Formula; Symmetry; Theory; Result
K5Ce2(SO4)6·H2O; #9; r²SCAN+U; DOS(E_F) 0.27 per eV per atom
K2NaNpO4 (potassium sodium neptunium oxide); #10; DFT-r2SCAN; cell volume per atom 15.9 Å³ per atom
Ba(OH)Br; #62; DFT-r2SCAN; "C11 50.1 GPa; C12 16.8 GPa; C13 16.0 GPa; C22 58.7 GPa; C23 17.4 GPa; C33 27.7 GPa"
Rb3Y2ScS6 (rubidium yttrium scandium sulfide); #12; r²SCAN+SOC; r²SCAN energy gap with spin-orbit interaction 2.44 eV